First-principles data

Q: What does r2SCAN give for rubidium at the cesium position (site 2 of 2) in tetragonal CsFeF4 (P4/nmm, tetragonal) (on 1 of 4 sublattice sites) (remark: not the ground state)?
A: The net spin moment of the cell is 20 μB and the largest spin moment on one atom is 4.294 μB.

Task: estimate the SOGGA11 result for Bi substituting for Se in KAgCdSe2 (P-1) (1 in 12).
Answer: net spin moment of the cell 0.999 μB and largest spin moment on one atom 0.227 μB

Q: What does HISS give for a neutral missing cobalt atom in tetragonal Rh9Co2Zn (P4/mmm, tetragonal) (simulation box of 48 atoms) (remark: doubtful: the cells may be in different spin or electronic states, so their differences needn't come from the stated change)?
A: The net spin moment of the cell is 22.29 μB.

Q: What does PBEsol give for nitrogen at the oxygen position (5-fold site) in hexagonal RbLiCrO4 (P63, hexagonal) (on 1 of 24 sublattice sites)?
A: The net spin moment of the cell is 1 μB and the largest spin moment on one atom is 0.464 μB.

Q: What does r2SCAN give for Cu substituting for Pt (site 1 of 4) in CoPt7Ni6 (C2/m) (1 in 21) (remark: doubtful)?
A: The net spin moment of the cell is 30.7 μB.

Q: What does r2SCAN give for Fe substituting for Cu in chalcopyrite CuBSe2 (I-42d) (1 in 8)?
A: The net spin moment of the cell is 3 μB and the largest spin moment on one atom is 2.691 μB.

Q: What does LAK give for Mo substituting for Ge in α-quartz GeO2 (P3121) (1 in 9)?
A: The net spin moment of the cell is 2 μB and the largest spin moment on one atom is 1.615 μB.

Task: estimate the PBEsol result for bromine at the oxygen position (4-fold site) in fergusonite lutetium niobate (on 1 of 16 sublattice sites).
Answer: net spin moment of the cell 1 μB and largest spin moment on one atom 0.308 μB